Simulation summary

Within r²SCANh, CdZnGe2As4 [I-4, No. 82] is found to have an average volume per atom of 23.7 Å³ per atom. LaCoPoO6 [P312] was studied in DFT (PBEsol), where its conduction-band effective mass equals 1.34 m₀. NbCu5 [F-43m, No. 216] was studied in MACE-MPA-0 (machine-learned potential), where its G_VRH equals 57.71 GPa, its Hill-averaged Young's modulus equals 152.9 GPa, its elastic constant C11 equals 207.2 GPa, its elastic constant C12 equals 115.0 GPa, its elastic constant C44 equals 67.09 GPa and its Voigt-Reuss-Hill Poisson ratio ν_VRH equals 0.325. TiMn2S6 [P-3m1, No. 164] was studied in rVV10, where its electronic density of states near the Fermi level (within about 0.2 eV) equals 0.271 states/eV per atom, its spin polarisation near the Fermi level equals -31.17 %, its G_VRH equals 25.85 GPa, its Hill-averaged Young's modulus equals 63.93 GPa, its elastic constant C11 equals 135.3 GPa and its elastic constant C12 equals 29.68 GPa. Ba2ZnIn [P4/mmm, No. 123] was studied in r2SCAN meta-GGA, where its ρλ figure of merit for basal-plane transport equals 33.06 10⁻¹⁶ Ω m² and its ρλ figure of merit for c-axis transport equals 14.58 10⁻¹⁶ Ω m². YGaN2 [P-4m2] (+0.5% uniaxial strain along [100]) was studied in DFT (PBEsol), where its E_strain equals 0.120 meV/atom and its uniaxial tensile stress (negative in compression) equals 0.681 GPa. I8BrCl3 [P1] (-1.5% biaxial strain in the (100) plane) was studied in rVV10, where its wavenumber of the lowest-lying optical phonon at the Brillouin zone centre (negative if imaginary) equals 17.50 1/cm. Within SCAN+rVV10, PtNiO4 [C2/m, No. 12] is found to have a calculated Eg^dir of 0.524 eV. BaPdGe2 [R-3m, No. 166] was studied in HSE06 hybrid DFT, where its electronic density of states near the Fermi level (within about 0.2 eV) equals 0.302 states/eV per atom and its Fermi velocity averaged over the Fermi surface equals 6.530 10⁵ m/s. ZrWS3Te [P3m1, No. 156] was studied in r2SCAN meta-GGA, where its calculated electronic band gap equals 0.00 eV. In4AsPSb2 [Cm, No. 8] (+2.4% shear deformation between [010] and [100]) was studied in PET-OMat-S (machine-learned potential), where its wavenumber of the lowest-lying optical phonon at the Brillouin zone centre (negative if imaginary) equals 33.87 1/cm. Within PET-OMat-S (machine-learned potential), Gd2AsN [P4/mmm] (remark: without LO-TO splitting) is found to have a highest phonon wavenumber at q = 0 (without LO–TO splitting) of 225 1/cm. HfTi2NbN4 [Pmm2, No. 25] was studied in DFT (PBEsol), where its electronic density of states near the Fermi level (within about 0.2 eV) equals 0.425 states/eV per atom, its G_VRH equals 163.6 GPa, its Hill-averaged Young's modulus equals 415.2 GPa, its Voigt-Reuss-Hill Poisson ratio ν_VRH equals 0.269, its longitudinal sound velocity vl (polycrystalline) equals 7.738 km s⁻¹ and its vt (polycrystal) equals 4.352 km s⁻¹. Within PBEsol+DMFT, YRh2PtB [P4/mmm, No. 123] is found to have a calculated electronic band gap of 0.00 eV. Measurements on unstrained Fe3Al (Fm-3m) find a saturation moment per atom of 1.3 μB. Within r²SCAN+SOC, Fe3Al [Fm-3m, No. 225] ((001)-plane biaxial strain: +1%) is found to have a net spin moment of 1.85 μB per atom. Within DFT (PBEsol), InAl3N2As2 [Cm] (remark: without LO-TO splitting) is found to have a highest phonon wavenumber at q = 0 (without LO–TO splitting) of 552 1/cm.